When Y₂Pt₃NiGe₄ (No. 21) is calculated with DFT (PBEsol), the electronic density of states near the Fermi level (within about 0.4 eV) is 0.552 states/eV per atom.
When a substitutional tin impurity at the indium site in Sc₃Rh₂In₃ (No. 189) (on 1 of 9 sublattice sites) is calculated with optB88-vdW, the electronic density of states near the Fermi level (within about 0.4 eV) is 0.629 states/eV per atom.
We ran r2SCAN+rVV10 on Sb substituting for Sn in SnPtSe4 (P-3m1) (1 in 4) and found that its electronic density of states near the Fermi level (within about 0.4 eV) is 0.168 states/eV per atom.
We ran HSE06 hybrid DFT on Ti₄GaC₂S (No. 187) and found that its electronic density of states near the Fermi level (within about 0.4 eV) is 0.236 states/eV per atom.
We ran r2SCAN+rVV10 on a (010)-oriented orthorhombic nickel monogermanide surface (t_film = 6.9 Å) and found that its electronic density of states near the Fermi level (within about 0.4 eV) is 0.493 states/eV per atom.
When a substitutional germanium impurity at the indium site in PtInF₆ (No. 12) (on 1 of 4 sublattice sites) is calculated with rVV10, the electronic density of states near the Fermi level (within about 0.4 eV) is 0.368 states/eV per atom.
When a substitutional cadmium impurity at the magnesium site in Mg₃Pd₂Ag₃ (No. 189) (on 1 of 9 sublattice sites) is calculated with r2SCAN+rVV10, the electronic density of states near the Fermi level (within about 0.4 eV) is 0.311 states/eV per atom.
When a neutral palladium-on-sulfur antisite defect (site 2 of 3) in PdNb₂S₆ (No. 12) (27 atoms per supercell) is calculated with DFT-LDA, the electronic density of states near the Fermi level (within about 0.4 eV) is 0.197 states/eV per atom.
When a substitutional tantalum impurity at the hafnium site in C15 HfFe₂ (25% Ta doping) is calculated with optB86b-vdW, the electronic density of states near the Fermi level (within about 0.4 eV) is 1.010 states/eV per atom, the spin polarization around the Fermi energy is -18.19 %, the net spin magnetisation per cell is 12.15 Bohr magnetons and the maximum site-projected spin moment is 1.715 Bohr magnetons.
When a neutral missing niobium atom in Nb₂W₃Mo₂ (No. 166) (28 atoms per supercell) is calculated with r2SCAN+SOC, the electronic density of states near the Fermi level (within about 0.4 eV) is 0.544 states/eV per atom.
When Ni2AgTe3 (P-3m1) is calculated with r2SCAN+rVV10, the electronic density of states near the Fermi level (within about 0.4 eV) is 0.305 states/eV per atom.
We ran MS-PBEl on Hf₄IrAs (No. 124) and found that its electronic density of states near the Fermi level (within about 0.4 eV) is 0.821 states/eV per atom.
When a substitutional bismuth impurity at the tellurium site (site 1 of 4) in PtSTe (No. 6) (on 1 of 8 sublattice sites) is calculated with rVV10, the electronic density of states near the Fermi level (within about 0.4 eV) is 0.322 states/eV per atom.
We ran r2SCAN+rVV10 on a neutral missing oxygen atom in Ba₂ScIrO₆ (No. 225) (30 atoms per supercell) and found that its electronic density of states near the Fermi level (within about 0.4 eV) is 0.273 states/eV per atom, its spin polarization around the Fermi energy is -80.11 %, its net spin magnetisation per cell is 6 Bohr magnetons and its maximum site-projected spin moment is 1.111 Bohr magnetons.
We ran DFT (PBEsol) on a neutral missing copper atom in CaNiCuSi₂ (No. 119) (25 atoms per supercell) and found that its electronic density of states near the Fermi level (within about 0.4 eV) is 0.491 states/eV per atom.
We ran DFT (PBEsol) on B substituting for C in Zr2AuC (P63/mmc) (1 in 8) and found that its electronic density of states near the Fermi level (within about 0.4 eV) is 0.691 states/eV per atom.